First-principles data

orthorhombic Ba₃MgZn₃ (space group Cmcm, no. 63) / r2SCAN / density of electronic states at εF 0.70 per eV per atom
monoclinic Co₂RuSc₈ (space group C2/m, no. 12) / r2SCAN / density of electronic states at εF 0.88 per eV per atom
trigonal BiNiTe (space group P3m1, no. 156) / r2SCAN+rVV10 / density of electronic states at εF 0.38 per eV per atom
orthorhombic C₂LaRu (space group Amm2, no. 38) / r2SCAN / density of electronic states at εF 0.36 per eV per atom
Cs5IrO6 (space group C2/m) / r2SCAN / density of electronic states at εF 0.45 per eV per atom
SrCo2Sb2 (space group I4/mmm) / r2SCAN / density of electronic states at εF 0.45 per eV per atom
tetragonal Al₈Ru (space group I4/mmm, no. 139) / r2SCAN / density of electronic states at εF 0.42 per eV per atom
Ca2NiZn7 (space group P-4m2) / r2SCAN / density of electronic states at εF 0.47 per eV per atom
monoclinic Cu₅Ni₅Zn₂ (space group C2/m, no. 12) / r2SCAN / density of electronic states at εF 0.52 per eV per atom
AgZn3Ga3 (space group P63/m) / r2SCAN / density of electronic states at εF 0.32 per eV per atom
SrAg2BiSb (space group P4/nmm) / r2SCAN+rVV10 / density of electronic states at εF 0.24 per eV per atom
tetragonal Ca₂Cu₇Ga (space group P-4m2, no. 115) / r2SCAN / density of electronic states at εF 0.43 per eV per atom
monoclinic AlPdTe₄ (space group C2/m, no. 12) / r2SCAN+rVV10 / density of electronic states at εF 0.42 per eV per atom
tetragonal AgHf₁₀Sb₅ (space group I422, no. 97) / r2SCAN / density of electronic states at εF 0.50 per eV per atom
Sr2CaRh4Sn3 (space group P-4m2) / r2SCAN / density of electronic states at εF 0.46 per eV per atom
CuMo6Te6 (space group C2) / r2SCAN+rVV10 / density of electronic states at εF 0.31 per eV per atom
orthorhombic LaTe₃Y₂ (space group Immm, no. 71) / r2SCAN+rVV10 / density of electronic states at εF 0.60 per eV per atom
Ca4ZnGa2 (space group R-3m) / r2SCAN / density of electronic states at εF 0.75 per eV per atom
tetragonal AgCRhY₂ (space group P4/mmm, no. 123) / r2SCAN / density of electronic states at εF 0.28 per eV per atom
TiAg3Au6 (space group P21/m) / r2SCAN / density of electronic states at εF 0.34 per eV per atom
orthorhombic AuRh₂Sc₆ (space group Immm, no. 71) / r2SCAN / density of electronic states at εF 0.83 per eV per atom
cubic ordered Sr₀.₅Ca₀.₅Al₂ (space group F-43m, no. 216) / r2SCAN / density of electronic states at εF 0.44 per eV per atom
monoclinic Rh₂SbSr₂ (space group C2/c, no. 15) / r2SCAN / density of electronic states at εF 0.20 per eV per atom
rhombohedral Fe₈Hf₃Sc (space group R3m, no. 160) / r2SCAN / density of electronic states at εF 0.50 per eV per atom